Simulation summary

With ωB97X-D3(BJ), we obtain for gas-phase ligand exchange between WH₂(O)Cl₂ and AlH₃ to form WH₃(O)Cl and AlH₂Cl a bond length r(W–Cl) (reactant 1, reacting bond) of 2.27 Å, a Mayer bond order of the reacting W-Cl bond in the first reactant of 1.09, a Hirshfeld partial charge on the W atom of the first reactant of 0.60 e, a length of the aluminum–hydrogen bond that reacts in the second reactant of 1.59 Å, an Al–H Mayer bond order in the second reactant (reacting bond) of 0.95 and a Hirshfeld charge on Al in the second reactant of 0.49 e.